Pb2ZrTiO6 in Pmm2 by r2SCAN (remark: doubtful: it includes the strain energy of another functional's geometry) → formation energy -2.67 eV/atom
HfTaCN in P4/mmm by PBE → formation energy -1.12 eV/atom
RuCo in Pm-3m by PBE (remark: doubtful: it includes the strain energy of another functional's geometry) → formation energy 0.35 eV/atom
CsCl-type RhMg in Pm-3m by SevenNet-l3i5 (machine-learned potential) → formation energy -0.48 eV/atom
CaTiO3 in P4mm by PBE → formation energy -3.12 eV/atom [experiment: CaTiO3 (Pnma): formation enthalpy = -1660.6 kJ/mol, or -3.4422 eV/atom (298 K)]
Heusler MnNi2Si by optB86b-vdW → formation energy -0.34 eV/atom
SnSiS2Se2 in P2/m by LDA (remark: doubtful: it includes the strain energy of another functional's geometry) → formation energy -0.44 eV/atom
ordered Cd0.25Mg0.75O in Pm by PBE → formation energy -2.19 eV/atom
TaNb2AsO10 in P-4 by PBEsol → formation energy -2.35 eV/atom
ZrNbNi2 in Pm by PET-OMat-S (machine-learned potential) → formation energy -0.28 eV/atom
WS3 in Pm-3m by SevenNet-0 (machine-learned potential) → formation energy 0.08 eV/atom
Ni3Cu3Sn2 in Pm by revTPSS (remark: doubtful: it includes the strain energy of another functional's geometry) → formation energy -0.15 eV/atom